First-principles data

| Formula | Space group | System | Method | Result |
|---|---|---|---|---|
| GeSi2O6 | C222 | uniaxially strained by +2% along [001] | PBEsol | maximum distance from O to its first-shell neighbors 1.735 Å; ⟨ε⊥⟩ -0.863 % |
| GeSiO4 | Imm2 | at a pressure of 2.5 GPa | r²SCAN | maximum distance from O to its first-shell neighbors 1.733 Å; dilatation ΔV/V -6.298 % |
| HfTiO4 | Cm | (010) biaxial strain, ε = +1% | r²SCAN | maximum distance from O to its first-shell neighbors 2.355 Å; perpendicular strain ε⊥ along the (010) normal -0.778 % |
| B-type Sc2O3 | C2/m | +1.5% uniaxial strain along [001] | PBEsol | maximum distance from O to its first-shell neighbors 2.529 Å; ⟨ε⊥⟩ -0.375 % |
| Ta2O5 | Cmmm | uniaxially strained by +3% along [001] | PBE | maximum distance from O to its first-shell neighbors 2.221 Å; ⟨ε⊥⟩ -0.186 % |
| WRuO4 | Cmmm | -3% biaxial strain in the (010) plane | PBE | maximum distance from O to its first-shell neighbors 2.026 Å; perpendicular strain ε⊥ along the (010) normal 1.162 % |
| IrWO5 | Amm2 | (001) biaxial strain, ε = -0.8% | r²SCAN | maximum distance from O to its first-shell neighbors 2.090 Å; perpendicular strain ε⊥ along the (001) normal 0.328 % |
| TiGeSi2O8 | Immm | (100) biaxial strain, ε = -2% | r²SCAN | maximum distance from O to its first-shell neighbors 1.917 Å; perpendicular strain ε⊥ along the (100) normal 1.347 % |
| Cd2Sc2InGaO8 | C2/m | -2% biaxial strain in the (010) plane | PBE | maximum distance from O to its first-shell neighbors 2.212 Å; perpendicular strain ε⊥ along the (010) normal 1.760 % |
| GaNbO4 | C2/m | (010) biaxial strain, ε = +0.75% | PBEsol | maximum distance from O to its first-shell neighbors 2.195 Å; perpendicular strain ε⊥ along the (010) normal -0.597 % |
| ZrTi3O8 | C222 | (100) biaxial strain, ε = +2.4% | PBEsol | maximum distance from O to its first-shell neighbors 2.128 Å; perpendicular strain ε⊥ along the (100) normal -2.752 % |
| SnSiO4 | Cmmm | (010) biaxial strain, ε = +2.4% | PBEsol | maximum distance from O to its first-shell neighbors 2.269 Å; perpendicular strain ε⊥ along the (010) normal -0.523 % |